crystal; system; functional; remark; initial-state O 1s binding energy relative to the average for oxygen in the defect-free film [eV]; initial-state O 1s core-level binding energy shift relative to the same atom in the defect-free structure [eV]
low-density non-crystalline InGaZnO₄ (mass density 4.75 g/cm³); "O atom (bonded to 2 In, 1 Ga and 1 Zn; 3.64 Å from the defect) at interstitial H (charge -1; as a hydroxyl; nearest metals Zn at 2.4 Å, In at 2.6 Å, In at 2.6 Å, In at 2.9 Å and Zn at 3.2 Å)"; r2SCAN; "not checked against measurements; a learned potential made the glass; it may ionize in a larger cell; metals trap two of the electrons, and in HSE06 such forms are almost never as stable as charge +1; without the cell's charged background, about 0.2 eV higher per unit of positive charge; with the core hole its sign may differ"; 0.29; -0.05